Calculated properties

glassy Ga2O3, O atom (neighbours Ga at 1.78 Å (which has 5 O), Ga at 1.78 Å (4 O)), defect-free quenched configuration #2, spectral broadening 1 eV, measured ZnO peak used as the energy calibration standard by r²SCAN with a full core hole (remark: such values missed their lab check; a learned potential made the glass) => onset of the O K-edge absorption (where the cross-section reaches 0.25 Mb) 531.76 eV, centroid of the O K-edge absorption (over 528 to 548 eV) 538.74 eV, peak energy of the O K-edge absorption (1st of 3 peaks) 533.5 eV, peak energy of the O K-edge absorption (2nd of 3 peaks) 537.5 eV, peak energy of the O K-edge absorption (3rd of 3 peaks) 546.3 eV
glassy InGaZnO4, O atom (neighbours Zn at 1.96 Å (which has 5 O), Zn at 2.01 Å (4 O), In at 2.11 Å (5 O), Ga at 2.18 Å (5 O); 3.49 Å from the defect) at an O vacancy holding one H (charge 0; as H on metal; the missing O was bonded to 2 In, 1 Ga and 1 Zn; nearest metals Ga at 2.1 Å, In at 2.2 Å, Zn at 2.3 Å, In at 2.3 Å and Zn at 3.3 Å) by LAK on r²SCAN geometries (remark: not checked against measurements; a learned potential made the glass; the structure isn't a minimum in HSE06; it may ionize in a larger cell; this form is never the stable one in HSE06) => isotropic ¹⁷O hyperfine coupling -82.0 MHz, principal ¹⁷O hyperfine value (smallest in size) -70.0 MHz, principal ¹⁷O hyperfine value (middle in size) -71.0 MHz, principal ¹⁷O hyperfine value (largest in size) -106 MHz